CoCu3In4 (P4/mmm)
functional: r2SCAN
magnetic moment per atom: 0.11 μB per atom

Ga1 In3 O8 Sr2 (R-3m, No. 166)
functional: GW (G0W0@PBEsol)
calculated E$_g$: 3.16 eV